Calculated properties

Compound & System & Functional & Bond length averaged over the stretching bonds [Å] \\
\hline
OH-terminated α-cristobalite SiO2(101) with 4.9 single Si-OH groups per nm² & band of the O-H stretch of hydrogen-bonded OH bonded to Ge (mixed with the O-H stretch of hydrogen-bonded OH bonded to Si; the lower in wavenumber of 2 such; one mode per cell) at the reacting site before the step Ge-O-H* + Hf(NMe2)4 → Ge-O-Hf(NMe2)3* + HNMe2 (earlier: GeCl4 binds at O-H and loses Cl as HCl, then H2O replaces the grafted group's Cl with OH, releasing HCl (three times)), 1.6 nm² surface cell & rev-vdW-DF2 & 0.998 \\